Computed values

With r2SCAN, we obtain for a Zn atom (bonded to 4 O at 1.85 to 2.11 Å) in InGaZnO4 (amorphous) (no defects, quench #4) (remark: such values missed their lab check; a learned potential made the glass) a ⁶⁷Zn quadrupole coupling constant (C_Q) of -31.2 MHz and an asymmetry parameter of the nuclear quadrupole interaction of 0.78. Calculations on a Zn atom (bonded to 4 O; 3.55 Å from the defect) at interstitial H (charge -1; as H on metal; nearest metals Ga at 1.6 Å, In at 2.2 Å, Zn at 2.5 Å, In at 3.4 Å and Ga at 3.5 Å) in amorphous In-Ga-Zn oxide (In:Ga:Zn = 1:1:4) with LAK on r2SCAN geometries (remark: such values missed their lab check; a learned potential made the glass; usually not the lowest form at this charge; includes a lasting rearrangement of the glass) yield a ⁶⁷Zn quadrupole coupling constant (C_Q) of 9.9 MHz. With LAK on r2SCAN geometries, we obtain for a Zn atom (bonded to 4 O; to 3 O without the defect; 3.86 Å from the defect) at an O vacancy holding two H (charge 0; as two H on metals; the missing O was bonded to 1 In, 1 Ga and 2 Zn; nearest metals In at 1.9 Å, Zn at 2.4 Å, Zn at 2.4 Å, Ga at 2.7 Å and Zn at 3.4 Å) in amorphous In-Ga-Zn oxide (In:Ga:Zn = 1:1:2) (remark: such values missed their lab check; a learned potential made the glass; includes a lasting rearrangement of the glass) a ⁶⁷Zn quadrupole coupling constant (C_Q) of 21.4 MHz. Calculations on a Zn atom (bonded to 4 O; 3.61 Å from the defect) at interstitial H (charge -1; as a hydroxyl; nearest metals Zn at 2.3 Å, Zn at 2.4 Å, Zn at 2.4 Å, Zn at 2.5 Å and In at 2.8 Å) in amorphous In-Zn oxide (In:Zn = 1:5) with HSE06 on r2SCAN geometries (remark: such values missed their lab check; a learned potential made the glass; it may ionize in a larger cell; metals trap two of the electrons, and in HSE06 such forms are almost never as stable as charge +1) yield a ⁶⁷Zn quadrupole coupling constant (C_Q) of 25.8 MHz.